WSiC2 (space group P3m1), neutral vacancy on the C sublattice (next to 4 W), supercell of 32 atoms | vdW-DF-C09 | electronic DOS in a window of about ±0.4 eV centered on the Fermi energy 0.300 states/eV per atom
MoWTe4 (space group Cm) | PBE+D3(BJ) (remark: without LO-TO splitting) | top zone-centre optical mode 278 cm-1
CoFe2 (space group Fmmm), (010) surface plane, thickness t = 7.9 Å | GGA-PBEsol | electronic DOS in a window of about ±0.2 eV centered on the Fermi energy 0.938 states/eV per atom | DOS spin polarization near EF -51.14 % | highest spin moment of any atom 2.683 μB
NiPtFe (space group P3m1), (11-20) surface plane, thickness t = 4.0 Å | GGA-PBEsol | net magnetization 1.36 μB per atom
Al2Ru4NbTi (space group R-3m), neutral vacancy on the Ti sublattice, 32-site supercell, all Δμ = 0 relative to the elemental phases | GGA-PBEsol | formation enthalpy 5.22 eV
Bi2InSbTe6, sheet | SCAN (remark: doubtful) | VBM depth below vacuum 5.45 eV
NaSbO2 (sodium antimonite) (space group C2/c), neutral vacancy on the O sublattice, 32-site supercell, all Δμ = 0 relative to the elemental phases | DFT-LDA (remark: doubtful: it includes the strain energy of another functional's geometry) | formation enthalpy 3.69 eV
AlInPAs (space group R3m), (11-20) surface plane, thickness t = 8.1 Å | HSE | E_vac − E_CBM 3.82 eV
YCl3 (yttrium(III) chloride) (space group C2/m), freestanding sheet, 1L | PBE+D3(BJ) | E_vac − E_CBM 3.34 eV
CsCl-type RuZr, neutral H interstitial, supercell of 32 atoms | GGA-PBEsol | electronic DOS in a window of about ±0.4 eV centered on the Fermi energy 0.392 states/eV per atom
TiRu2Nb (space group Fm-3m), (110) surface plane, thickness t = 4.4 Å | GGA-PBEsol | vacuum work function 4.39 eV
SnGe3Se3Te (space group Pm), neutral Sn-on-Ge antisite (site 2 of 3), 32-site supercell, all Δμ = 0 relative to the elemental phases | PET-OMAD-S (machine-learned potential) (remark: doubtful: it includes the strain energy of another functional's geometry) | formation enthalpy -0.46 eV
CsCl-type cesium iodide, (110) surface plane, thickness t = 16.5 Å | PBE+rVV10L | E_vac − E_CBM 1.71 eV; vs measured: CsI (Pm-3m): electron affinity = 0.1 eV
3R-molybdenum diselenide (space group R3m) | r2SCAN+rVV10 | hole effective mass mh* harmonically averaged over directions 0.914 m₀; vs measured: MoSe2 (phase not stated): hole mass = 0.75 m_e (monolayer, spin-resolved, heavier of two spin-split valence bands)
NaCl-type yttrium monophosphide | GGA-PBE | isotropic shear modulus μ (Hill approximation) 58.93 GPa | Hill Young's modulus EH 143.8 GPa | second-order elastic constant C11 199.8 GPa | second-order elastic constant C12 28.58 GPa | second-order elastic constant C44 45.72 GPa | ν_VRH 0.220
AgP2BiSe6, sheet | r²SCAN (remark: doubtful) | VBM depth below vacuum 6.02 eV
PbGeO2 (space group Pc) | DFT-LDA | volume 16.5 Å³/atom
WHfTe8 (space group P422) | GGA-PBE | electronic DOS in a window of about ±0.2 eV centered on the Fermi energy 0.305 states/eV per atom
LaB6 (space group Pm-3m), (110) surface, 5.8 Å film | AM05 | calculated band gap 0.00 eV
wurtzite aluminum nitride (space group P6_3mc), neutral vacancy on the N sublattice, 36-site supercell, μ_N at the N-rich limit | PBE+D3(BJ) (remark: doubtful: it includes the strain energy of another functional's geometry) | formation enthalpy 6.08 eV
low cristobalite (silicon dioxide), (100) surface plane, thickness t = 5.0 Å | non-SCC DFTB (tight binding) | γ_surf 0.88 J/m²; vs measured: SiO2 (amorphous): mean surface energy = 0.259 J/m² (296 K, heat of solution)
SnTiZr2S5Se3, freestanding sheet | HSE | calculated band gap 0.64 eV
SiS2 (silicon disulfide) (space group P4_2/nmc) | PBE+D3(BJ) | hole effective mass mh* harmonically averaged over directions 0.969 m₀
Ni3PtSi4 (space group Pm), Co dopant on a Ni site (site 2 of 3), doped with 16.7% cobalt, biaxially strained by -1.2% in the ordered crystal's own (010) plane | RPBE | electronic DOS in a window of about ±0.4 eV centered on the Fermi energy 0.288 states/eV per atom
VTiO4 (space group I-4m2), (100) surface plane, thickness t = 7.5 Å | r²SCAN | VBM depth below vacuum 4.79 eV
HfZrS4 (space group P2/m), sheet, 1 layer | PBE+D3(BJ) | E_vac − E_CBM 5.26 eV
In2Al2As2PSb (space group Amm2) | PET-OMAD-S (machine-learned potential) | bulk modulus B 58 GPa
PtFeSi2 (space group P2_1), (001) surface plane, thickness t = 4.7 Å | GGA-PBE (remark: doubtful) | VBM depth below vacuum 5.14 eV
ZnMg2O3 (space group P-3m1), (11-20) surface plane, thickness t = 9.0 Å | PBE+D3 | calculated band gap 1.35 eV
α-Ti3Au, (111) surface plane, thickness t = 9.3 Å | EAM (force field) | γ_surf 1.12 J/m²
SnSSe (space group P3m1), P dopant on a S site (site 1 of 2), 1 in every 8 substituted | PBE+D3 (remark: doubtful: it includes the strain energy of another functional's geometry) | substitutional energy 1.68 eV
SrB6 (strontium hexaboride) (space group Pm-3m), Na dopant on a Sr site, 1 in every 8 substituted | GGA-PBEsol | calculated gap between the highest occupied and lowest unoccupied levels 0.000 eV